- orthorhombic ZrSi2(021) on an orthorhombic BaMgF4(010) substrate: r²SCAN+rVV10 with HSE06 band edges (remark: this method failed a lab check: a barrier's change between two metals on one substrate) electron barrier 3.66 eV, hole barrier 5.81 eV
- Lu5Si3 on Si(001), with segregated Li: r²SCAN with HSE06 band edges (remark: this method failed its lab check) electron barrier 0.20 eV, hole barrier 0.92 eV